Simulation summary

Task: estimate the r²SCAN + SOC result for VPd2Pt intermetallic (space group P21/m).
Answer: magnetocrystalline anisotropy constant 0.92 MJ/m³ and E_MAE 0.34 meV per magnetic atom

Task: estimate the r²SCAN + SOC result for NiPtAg2 intermetallic (space group P4mm).
Answer: Pt orbital magnetic moment (spin quantization axis along c) 0.100 Bohr magnetons and orbital moment μL of Ni with magnetisation parallel to [110] 0.049 Bohr magnetons